First-principles data

| crystal | space group | theory | ΔH_f [eV atom⁻¹] |
|---|---|---|---|
| LaPbSbO6 | P312 | GGA-PBEsol | -1.95 |